Compound & Symmetry & Case & Functional & Remark & Result \\
\hline
cleavage of the Si–N bond of the silicon nitride cluster model Si(NHSiH3)2(OH)-NHSiH3 by H2SO4 in aqueous solution & - & 3 further explicit waters, etchant at 1 mol/L, its parts already together, an alternative to the lowest path found, associative path & LC-ωPBE-D3(BJ)/SMD//B3LYP-D4 & this method missed its lab check; ωB97M-V's Si-N barriers are far below those from measured etch rates & Gibbs energy barrier at 25 °C (largest rise from the reactants or any minimum reached first) 24.5 kJ/mol \\
the gas-phase protolysis MoOCl4 + CH3CH(CH3)OH → MoO(CH3CH(CH3)O)Cl3 + HCl & - & - & ωB97M-V//ωB97X-D3(BJ) & this method missed its lab check on transition metals' reaction enthalpies & reaction enthalpy at 298 K -47.3 kJ/mol; Gibbs energy of reaction at 100 °C and 1 bar -36.6 kJ/mol; Gibbs energy of reaction at 200 °C and 1 bar -33.1 kJ/mol; Gibbs energy of reaction at 300 °C and 1 bar -29.7 kJ/mol; Gibbs energy of reaction at 400 °C and 1 bar -26.3 kJ/mol \\
4H-carborundum & - & C interstitial adjacent to N at an interstitial site, 4H polytype, charge +1, Cs symmetry & RPBE at r2SCAN's lattice & - & bond length C-C (the shortest at the defect) 1.352 Å; bond length N-C (at the defect) 1.430 Å \\
[NbOF3(H2O)2] in aqueous solution & - & distorted octahedral, singlet & ωB97M-V/SMD//B3LYP-D4 with no outer waters & - & intrinsic atomic orbital charge on Nb 1.97 e; mean intrinsic atomic orbital charge per F ligand -0.54 e; mean intrinsic atomic orbital charge per water ligand 0.16 e; intrinsic atomic orbital charge on the oxo ligand -0.66 e; intrinsic atomic orbital charge on the most positive H 0.449 e \\
otherwise H-covered Si(001)-2×1 with rebonded SB steps & - & reaction SiHCl3(g) → SiHCl2* + Cl* (dissociative adsorption) at the two atoms of the upper terrace's last dimer (bare Si and bare Si), 4.73 nm² cell & r2SCAN+rVV10 & not checked against measurements; a bare dimer is flat rather than buckled in some state & adsorption energy before reaction (negative if bound) -0.34 eV; reaction energy (from the separated reactants to the product) -2.33 eV \\
gas-phase protolysis RhCp(CO)2 + N2H4 → Rh(NH2NH)(CO)2 + CpH & - & - & r2SCAN-D4//ωB97X-D3(BJ) & the same calculation in ωB97M-V missed its lab check on activation energies & activation enthalpy at 298 K (from separated reactants, singlet path) 95.7 kJ/mol \\
alpha-quartz silicon(IV) oxide & P3221 & Fe substitutional on Si, charge +1, spin 3/2, about C2 symmetry, nucleus: O with 2 Si at 1.60 to 1.63 Å, 3.5 Å from the atom with the most spin, mean of 2 alike & HSE06 hybrid DFT & - & isotropic ¹⁷O hyperfine coupling a -1.04 MHz; axial ¹⁷O hyperfine coupling b (A∥ = a + 2b) -0.36 MHz; quadrupole coupling eQVzz/h of ¹⁷O -5.44 MHz; field-gradient asymmetry η 0.25; net spin on the atom (in its Voronoi cell) 0.003 electrons; net p spin on the atom (in its PAW sphere) 0.002 electrons \\
Mo(110) (clean surface) & - & reaction Mo(MeCp)(CO)2(NO) → O* + C8H7MoNO2* (Mo(MeCp)(CO)2(NO) = dicarbonyl(methylcyclopentadienyl)(nitrosyl)molybdenum) at a full inhibitor layer of acetic acid (bound by AcOH → C2H3O* + O* + ½ H2; 3.9 per nm²), less one molecule per cell,, 1.54 nm² cell & optB88-vdW//r2SCAN+rVV10 & not checked against measurements & reaction energy (from the separated reactants to the adsorbed products) -5.59 eV \\
*CH3C(O)O → *CH2C(O)O + *H over Rh(211) & - & - & rev-vdW-DF2 & - & C-H distance in the transition state (breaking bond) 1.54 Å; magnitude of the transition state's imaginary frequency (rigid slab) 954 cm-1; net Bader charge on the adsorbate in the transition state -0.64 e; zero-point correction to the forward barrier -0.17 eV \\
dissociative electron attachment to gas-phase Co(SiCl3)(CO)4 producing Co(SiCl3)(CO)3⁻ and CO & - & - & ωB97M-V//ωB97X-D3(BJ) & not checked against measurements; the double hybrid and the other functionals disagree & thermochemical threshold energy at 0 K -1.44 eV \\
a-InGaZnO4 obtained at a quenching rate of 270 K ps⁻¹ & - & O atom (bonded to 1 In, 1 Ga and 2 Zn; 3.36 Å from the defect) (the lower in coupling of 2 such) at an O vacancy (charge 0; the missing O was bonded to 2 In and 1 Zn; nearest metals Zn at 1.7 Å, In at 1.9 Å, In at 2.4 Å, Zn at 2.9 Å and Zn at 3.1 Å) & LAK on r2SCAN geometries & such values missed their lab check; a learned potential made the glass & quadrupole coupling C_Q of ¹⁷O -3.09 MHz \\
the gas-phase dissociative electron attachment e⁻ + RhCl(CO) → RhCl⁻ + CO & - & - & ωB97M-V//ωB97X-D3(BJ) & not checked against measurements; a ground state's spin is unsure; spin-contaminated & thermochemical threshold energy at 0 K 0.19 eV \\
CH3OH* + Cl* → CH3O* + HCl* on W(110) & - & - & optB88-vdW//rev-vdW-DF2 & not checked against measurements & reaction energy (each species adsorbed separately) 0.86 eV \\
clean GaAs (110) & - & reaction Zn(CH3)2(g) → ZnCH3* + CH3* (dissociative adsorption; ZnCH3 goes to the As atom and CH3 to the Ga atom) at two bonded surface atoms (bare Ga and bare As), 1.35 nm² cell & transition-state theory on rev-vdW-DF2//r2SCAN+rVV10 & r2SCAN+rVV10 missed its lab check on barriers; a barrierless path may exist; a lower path may exist & log10 of the rate of crossing the barrier in s⁻¹ (from the gas at 1 Torr, per free site, 400 °C) 2.7; log10 of the rate of crossing the barrier in s⁻¹ (from the gas at 1 Torr, per free site, 550 °C) 2.5; log10 of the rate of crossing the barrier in s⁻¹ (from the gas at 1 Torr, per free site, 700 °C) 2.5; log10 of the rate constant of crossing the barrier in s⁻¹ (from the adsorbed state, 400 °C) 11.8; log10 of the rate constant of crossing the barrier in s⁻¹ (from the adsorbed state, 550 °C) 11.9; log10 of the rate constant of crossing the barrier in s⁻¹ (from the adsorbed state, 700 °C) 11.9 \\
YCl2I⁺ → YClI⁺ + Cl (gas phase) & - & - & ωB97M-V//ωB97X-D3(BJ) & not checked against measurements & dissociation energy at 0 K 2.41 eV \\
wurtzite AlN co-doped with Be (16.7% of cation sites) and Zr (16.7% of cation sites) & - & stress-free, one quasi-random Al32Be8Zr8N48 cell, single domain & DFT-LDA & the same calculation in r2SCAN+rVV10 missed its lab check & piezoelectric constant d33 15.6 pm/V; piezoelectric constant d31 -5.9 pm/V; piezoelectric constant d15 -2.3 pm/V; piezoelectric constant d33,f of a clamped film (along c) 9.50 pm/V \\
interstitial C at the coincidence interface of Si-terminated CoSi2(111) with β-Si3N4(0001) & - & one solute atom per 0.49 nm², matched at 4:1 surface cells, rotated by 0°, Si3N4 strained by -1.2% and -1.2% & r2SCAN meta-GGA & this method missed its lab check; an idealized interface, with no sites tried inside the Si3N4; the fracture surfaces are metastable; includes a transfer of charge that parted faces wouldn't have & Rice-Wang change in the work of separation per solute atom (negative if embrittling) (solute on the Si3N4 fracture surface) -0.41 eV; change in the work of separation per area (solute on the Si3N4 fracture surface) -0.13 J/m² \\
Ru(0001) surface with a monolayer of hydrogen adsorbed at fcc hollow sites & - & surface Ru atom (bonded to 3 H and 9 Ru, and to Co of the adsorbate; level with the adsorbate-free surface's top heavy atom) beside reacted Co(CO)3(NO) (turned into C3HCoNO4 (with H from the slab, on H and Ru)), coverage 0.99 per nm² & r2SCAN on r2SCAN+rVV10 geometries & other products may be lower & Bader charge of Ru (ground state) 0.15 e; Bader charge of Ru (with the core hole, counting its charge) -0.17 e \\
Cl atom transfer from adsorbed SiCl2I2 to the Si-terminated TaSi2(10-12) surface, leaving SiClI2* & - & - & rev-vdW-DF2 & this method missed its lab check & activation barrier from the adsorbed reactant 0.36 eV; energy of the transition state relative to the gas-phase reactant -0.24 eV \\
gaseous CF3CH=CHCF3 & - & name: (E)-1,1,1,4,4,4-hexafluoro-2-butene & ωB97X-D3(BJ) & - & Hirshfeld charge on each F atom -0.08 e; Hirshfeld charge on each C atom that bears no H 0.22 e; Hirshfeld charge on each CH group 0.01 e \\
(3-aminopropyl)triethoxysilane adsorbed on TiN(111), with a full layer of O in the places of the next N & - & coverage 0.68 per nm², intact & r2SCAN+rVV10 & an idealized termination; a bond of the surface opens & net Bader charge on the adsorbate 0.22 e; work function change on adsorption -1.72 eV \\
aqueous species In(C2H3N3)(H2O)5³⁺ & - & octahedral, singlet, ligand bound by 1 ring N, protonated at ring N; ligand, in any protonation state: 1,2,3-triazole & ωB97M-V/SMD//B3LYP-D4 with 12 explicit outer waters & - & total intrinsic atomic orbital charge on the outer waters 0.88 e \\
H-terminated Ge(001)-(2×1) with one monolayer of Si on top, bare only at the reaction site & - & reaction Cl* + H* → HCl(g) (recombinative desorption) with one atom from each of two neighbouring top atoms that aren't dimerised (SiH-Cl and SiH-H), 2.56 nm² cell & r2SCAN+rVV10 & - & zero-point correction to the activation barrier -0.09 eV; zero-point correction to the reaction energy (to the separated products) -0.07 eV \\
gaseous Pb(OH)2 & - & name: dihydroxolead & binary-encounter-Bethe (BEB) theory on Hartree-Fock orbitals with an ωB97M-V threshold & not checked against measurements; too low, as an outer core shell is left out & total electron-impact ionization cross section at 100 eV 7.22 Å²; total electron-impact ionization cross section at 200 eV 5.89 Å²; total electron-impact ionization cross section at 500 eV 3.53 Å²; total electron-impact ionization cross section at 1000 eV 2.16 Å² \\
isolated slab with 8 metal-atom layers built from bulk ferroelectric Pca21 ZrO2 in the (110) orientation & - & polar axis c, 1×2 cell, bare & r2SCAN+rVV10 & not checked against measurements & polar displacement in the film's middle as a share of the bulk's (along the bulk's direction) 96 %; polar displacement of the cations relative to the anions in the film's middle (in-plane magnitude) 0.278 Å; polar displacement of the cations relative to the anions in the film's middle (out-of-plane magnitude) 0.000 Å \\
amorphous HfO2 with 6.7 OH/nm² & - & reaction GeH4 → GeH3* + H*, 1.19 nm² cell & optB88-vdW//r2SCAN+rVV10 & r2SCAN+rVV10 missed its lab check on barriers; one patch of a glass that a learned potential made & activation barrier (from the adsorbed state) 1.47 eV; transition-state energy (relative to the separated reactants) 1.03 eV \\
rupture of the Si–O linkage of Si(OH)2F-OSiH3 (a molecular model of SiO2) in water on attack by HO2⁻ (whose O–O linkage stays intact) & - & 3 further explicit waters, etchant at 1 mol/L, associative path & r2SCAN-D4/SMD//B3LYP-D4 & this method missed its lab check; the change with temperature is unreliable & log10 of the Eyring rate per bond in s⁻¹ (80 °C, 1 mol/L of etchant) 3.5 \\
amorphous 1:3:6 indium-gallium-zinc oxide & - & Zn atom (bonded to 4 O at 1.93 to 2.21 Å), defect-free, quenched sample 3 & r2SCAN with semicore states & such values missed their lab check; a learned potential made the glass & quadrupole coupling C_Q of ⁶⁷Zn 35.0 MHz \\
isolated slab with 8 metal-atom layers built from bulk ferroelectric Pca21 Hf0.5Zr0.5O2 in the (110) orientation & - & polar axis c, Hf and Zr in alternate planes, with 2 × (O replaced by 2 F) on each face per 37 Å² cell & one-shot HSE06 on r2SCAN+rVV10 orbitals and geometries & not checked against measurements; the k-mesh can miss a band edge & electron affinity (from the bulk band edge, mean of both faces) 4.57 eV \\
YAl2Ge2 & P-3m1 & r2SCAN structure & r2SCAN + SOC + Boltzmann transport with a constant relaxation time & the same calculation in r2SCAN missed its lab check on Hall coefficients for a constant mean free path; so anisotropic that a polycrystal's value can lie far from the mean & ordinary weak-field Hall coefficient at 295 K (negative if electron-like) (field along a) -3.86 ×10⁻¹⁰ m³/C; ordinary weak-field Hall coefficient at 295 K (negative if electron-like) (field along c) -1.53 ×10⁻¹⁰ m³/C; ordinary weak-field Hall coefficient at 295 K (negative if electron-like) (averaged over directions) -3.08 ×10⁻¹⁰ m³/C \\
SiH3Cl adsorbate on the silicon-terminated (112) face of tetragonal-phase WSi2 & - & - & r2SCAN+rVV10//rev-vdW-DF2 & the same calculation in rev-vdW-DF2 missed its lab check & adsorption energy (negative if bound) -0.35 eV; formation energy (against SiH4(g), HCl(g) and H2(g)) -1.14 eV \\
D022 tantalum trialuminide & - & averaged over orientations, single crystal with fully diffuse surfaces, D022 structure & PBEsol + a Boltzmann size-effect model & not checked against measurements; its bulk resistivity comes from a calculation that missed its lab check & square-wire resistivity at 295 K (5 nm wide) 140 μΩ cm; square-wire resistivity at 295 K (10 nm wide) 83.8 μΩ cm; square-wire resistivity at 295 K (20 nm wide) 54.3 μΩ cm; square-wire resistivity at 295 K (50 nm wide) 35.6 μΩ cm \\